DFT results

compound; symmetry; system; method; formation energy [eV per atom]; observed
BCr₂Ga; P6₃/mmc; -; DFT-PBEsol; -0.12; -
NbO₆Ta₂Y; Cmcm; -; DFT-r2SCAN; -2.98; -
AsP₇; Pm; -; DFT-HSE06; 0.02; -
stannite Cu₂HgSnTe₄; -; -; DFT-r2SCAN; -0.19; -
InN; Pnma; -; DFT-r2SCAN; 0.02; InN (P63mc): formation enthalpy = -4.8 kcal/mol, or -0.104 eV/atom (298 K)
LaNO₂Ti; I2₁2₁2₁; -; DFT-r2SCAN; -2.99; -
F₈PtV; Pmna; -; r2SCAN+U+rVV10; -2.17; -
Bi₂Ca₇Ge₂; R3̄m; -; DFT-r2SCAN; -0.86; -
CuLiSeSn₂Te₂; R3m; -; DFT-HSE06; -0.47; -
Ca₂Y; I4/mmm; -; DFT-PBEsol; 0.11; -
KN₄W₂; Pmm2; -; DFT-r2SCAN; -0.29; -
calcite-type BGaO₃; -; -; DFT-HSE06; -2.23; -
N₃NiSc₄; P4/mmm; -; DFT-r2SCAN; -1.66; -
Ag2Cr3Hf4Si3O24; P1; -; DFT-r2SCAN; -2.59; -
GaGeN₃Zn; C222₁; -; DFT-r2SCAN; -0.43; -
CuLiMn₅Te₈; P4̄2m; -; DFT-r2SCAN; -0.41; -
In₂O₄W; P3̄m1; -; DFT-r2SCAN; -1.65; -
Bi₂Sr₄Te; I4̄2d; -; DFT-r2SCAN; -1.40; -
Ti₂TlW; Fm3̄m; -; DFT-r2SCAN; 0.10; -
ordered SnTe₀.₅Se₀.₅; P2₁/m; -; r2SCAN+rVV10; -0.36; -
N₃Re₄Ti; P6̄m2; -; DFT-r2SCAN; -0.51; -
BLuO₃; R3̄c; -; PBE0; -3.13; -
AlBiTe₃Y; P3̄m1; -; r2SCAN+D4; -0.86; -
ordered Ta₀.₅Nb₀.₅N; P3̄m1; -; DFT-r2SCAN; -1.32; -
Nb₃S₁₀W₂; P3̄m1; -; DFT-r2SCAN; -1.03; -
Bi2Te3; C2/m; -; optB86b-vdW; -0.16; Bi2Te3 (R-3m): formation enthalpy = -77.4 kJ/mol (298 K)
Ge₃Se₂Te; P3m1; -; r2SCAN+rVV10; -0.13; -
AsCsSb; I4̄; -; r2SCAN+rVV10; -0.44; -
BiNb₆; Cmcm; NSP calculation; DFT-r2SCAN; 0.00; -
Ag₅B₂Zr₂; P3̄m1; -; DFT-r2SCAN; -0.31; -
TbPd2As2; I4/mmm; -; DFT-r2SCAN; -0.87; -
CoNi₄Si₈Zn₂; I4̄m2; -; DFT-r2SCAN; -0.35; -